Simulation summary

We ran PBEsol on Mg5HfAu6 [C2/m] and found that its cell volume per atom is 17.7 Å^3/atom.
We ran optB88-vdW on a neutral W interstitial in YWN3 [Cmcm] (30-atom cell, from the pure elements) (remark: doubtful: it includes the strain energy of another functional's geometry) and found that its formation energy is 4.66 eV.